G₀W₀@r2SCAN (with r2SCAN's spin-orbit coupling added) predicts that ZnIn2SeS3 in P21/m has a theoretical least direct gap by G0W0 with spin-orbit coupling of 2.39 eV and a theoretical excess of the least direct gap over the band gap by G0W0 with spin-orbit coupling of 0.00 eV.

PBEsol gives hexagonal Cu₃GaIn₂ in P6/mmm a resistivity at 300 K of a square wire 8 nm wide of 17.5 μΩ cm.

anisotropic Eliashberg theory in PBEsol gives rhombohedral InPb₂SnTe₄ in R-3m a superconducting temperature by anisotropic Eliashberg theory of 3.0 K.

r2SCAN gives hexagonal Nb₆Sn₆Y in P6/mmm a density of 8.11 g/cm³, an energy above competing phases of -21 meV/atom, a cohesive energy of 5.15 eV/atom and a states at Fermi level of 0.17 per eV per atom.